Compound & Space group & System & measured & Functional & Remark & Ionization energy [eV] \\
\hline
Al1 As3 Ga2 & Imm2, #44 & (010) surface plane, 12.2 Å slab & - & HSE06@PBE & - & 5.45 \\
Sc3Al2N5 & C2/m & (100) surface, 13.2 Å film & - & PBE & - & 4.04 \\
AuSe (gold monoselenide) & - & thin (010)-oriented layer, ~8 Å thick, outermost Au replaced by Ag & - & HSEsol & - & 4.97 \\
Mo2 S3 Se1 & Pm, #6 & two-dimensional crystal, 2 layers thick & - & SCAN & doubtful & 5.97 \\
InGaO3 & R-3 & (0001) surface, 4.7 Å film & - & PBE+D3 & - & 5.34 \\
rhombohedral indium sesquioxide & - & (0001) surface plane, 7.3 Å slab & In2O3 (Ia-3): ionisation energy 8.15 eV & HSE06@PBE & - & 7.90 \\
AuGaO3 & Cc & (010) surface, 12.5 Å film & - & PBE+D3(BJ) & - & 6.35 \\
α-quartz silicon(IV) oxide & P3221, #154 & (0001) surface plane, 9.1 Å slab & SiO2 (amorphous): ionisation energy 9.4 eV & HSE06@PBE & - & 9.74 \\
GeSe2 (germanium(IV) selenide) & I-42d, #122 & (110) surface plane, 10.7 Å slab & - & PBEsol & - & 6.13 \\
monoclinic indium(II) selenide & - & two-dimensional crystal, 2 layers thick & - & HSE06@PBE & - & 5.84 \\
Co1 Sc1 Te1 & F-43m, #216 & (110) surface plane, 6.4 Å slab & - & PBE & - & 3.55 \\
MgZnSe2 & R3m & (11-20) surface, 8.2 Å film & - & HSE06 & - & 6.61 \\
Al4SiO8 & C2/m & (001) surface, 7.4 Å film & - & RPBE & - & 6.40 \\
hexagonal diamond elemental silicon & P63/mmc, #194 & (10-11) surface plane, H-passivated thin film, t = 10.3 Å & - & r2SCAN & - & 4.76 \\
cotunnite-type lead difluoride & - & (010) surface plane, 5.8 Å slab & - & PBE & - & 6.33 \\
ferroelectric lithium metaniobate & - & (11-20) surface plane, 7.7 Å slab & - & PBEsol & - & 7.20 \\